Simulation summary

With transition-state theory on ωB97M-V//r2SCAN+rVV10 (no better than guessing on published processes), we obtain for the initial uptake of HfCl4 with no inhibitor on a-MoO3 (4.1 OH/nm², model of Mo native oxide) vs. a-SiO2 (4.1 OH/nm²) (precursor partial pressure 10 Pa) (remark: r2SCAN+rVV10 missed its lab check on sticking probabilities; first steps on ideal surfaces, not a film's selectivity; one patch of a glass that a learned potential made; the slab has a lower form; this approach missed its lab check on selectivity) a log10 of the uptake rate on oxidised Mo over that on SiO2 (150 °C) of -0.2, a log10 of the uptake rate on oxidised Mo over that on SiO2 (250 °C) of -0.6 and a log10 of the uptake rate on oxidised Mo over that on SiO2 (350 °C) of -1.1.